LaYLuF3Br6 (#8) was studied in r2SCAN+D3(BJ)-ATM, where its heat of formation equals -3.03 eV per atom. Within r²SCAN, ScZr2Al (#139) is found to have a heat of formation of -0.28 eV per atom. Hf2GaP (#194) was studied in LAK, where its heat of formation equals -0.83 eV per atom. Ba2SrSO6 (Fm-3m) was studied in optB88-vdW, where its heat of formation equals -2.53 eV per atom. Within vdW-DF-cx, VFe4Pd (#216) (remark: doubtful: it includes the strain energy of another functional's geometry) is found to have a heat of formation of -0.01 eV per atom. Within WC, Ba3SrTaNbS9 (#156) (remark: doubtful: it includes the strain energy of another functional's geometry) is found to have a heat of formation of -1.57 eV per atom. Within r2SCAN+rVV10, TiW2 (#139) is found to have a heat of formation of -0.03 eV per atom. Zr6ZnSn (#200) was studied in PET-OMat-S (machine-learned potential), where its heat of formation equals -0.24 eV per atom. W4Rh (R-3m) was studied in r2SCAN+SOC, where its heat of formation equals 0.20 eV per atom. Mg4N2Se (#63) was studied in PET-OMat-S (machine-learned potential), where its heat of formation equals -0.81 eV per atom. Sc2AsPO6 (#160) was studied in DFT-LDA, where its heat of formation equals -2.79 eV per atom. Within GGA-PBEsol, KCdP (P63/mmc) is found to have a heat of formation of -0.35 eV per atom. TiMoRu3Co3 (#99) was studied in r²SCAN, where its heat of formation equals -0.02 eV per atom. InGa4P5 (Imm2) was studied in GGA-PBEsol, where its heat of formation equals -0.36 eV per atom. HfRuIrAl (#216) was studied in GGA-PBEsol, where its heat of formation equals -0.93 eV per atom. HfAuAl (P-6m2) was studied in rev-vdW-DF2, where its heat of formation equals -0.61 eV per atom. Hf2RhAg3 (P4mm) was studied in r2SCAN+rVV10 (remark: doubtful: it includes the strain energy of another functional's geometry), where its heat of formation equals -0.27 eV per atom. CdBi2Te2Se2 (#5) was studied in r2SCAN-L (remark: doubtful: it includes the strain energy of another functional's geometry), where its heat of formation equals -0.28 eV per atom. HfZr2Se5S (#8) was studied in rVV10, where its heat of formation equals -1.37 eV per atom. Within SevenNet-0+D3(BJ) (machine-learned potential), Ga4PAs2Sb (#82) is found to have a heat of formation of -0.26 eV per atom. Within r²SCAN, Na2ZnO2 (R-3m) is found to have a heat of formation of -1.24 eV per atom. Measurements on Na2ZnO2 (phase not stated) find a formation enthalpy of -188 kcal/mol (298 K). CsCuC2 (#131) was studied in DFT-LDA (remark: doubtful: it includes the strain energy of another functional's geometry), where its heat of formation equals 0.41 eV per atom. Within rVV10, Hf2TaSe4Te2 (#12) is found to have a heat of formation of -0.88 eV per atom. Within PET-OMat-S (machine-learned potential), LiMgHgBi (#216) is found to have a heat of formation of -0.33 eV per atom.